First-principles data

- wurtzite AlN co-doped with B (12.5% of cation sites) and Gd (12.5% of cation sites), fully relaxed, one Al36B6Gd6N48 SQS, uniform switching through the layered hexagonal (P6_3/mmc) structure: LDA c-axis spontaneous polarization, half the polarization change on switching 131.8 μC/cm2
- Y-substituted wurtzite ZnO (cation-site fraction 4.17%) with compensating cation vacancies (cation-site fraction 2.08%), fully relaxed, one Zn45Y2O48 SQS, uniform switching through the layered hexagonal (P6_3/mmc) structure: GGA-PBEsol (remark: includes an atom's hop to another site) c-axis spontaneous polarization, half the polarization change on switching 85.5 μC/cm2
- Ga-substituted wurtzite Zn0.67Mg0.33O (cation-site fraction 4.17%) with compensating cation vacancies (cation-site fraction 2.08%), fully relaxed, one Zn29Mg16Ga2O48 SQS, uniform switching through the layered hexagonal (P6_3/mmc) structure: LDA c-axis spontaneous polarization, half the polarization change on switching 83.5 μC/cm2
- magnesium-doped wurtzite BeO (8.33% of cation sites), fully relaxed, one Be44Mg4O48 SQS, uniform switching through the layered hexagonal (P6_3/mmc) structure: LDA c-axis spontaneous polarization, half the polarization change on switching 119.5 μC/cm2
- yttrium-doped wurtzite AlN (33.3% of cation sites), ε = +3% (biaxial), (0001) film, Al32Y16N48 SQS supercell, collective wurtzite-to-wurtzite inversion via the layered-hexagonal geometry: LDA c-axis spontaneous polarization, half the polarization change on switching 86.6 μC/cm2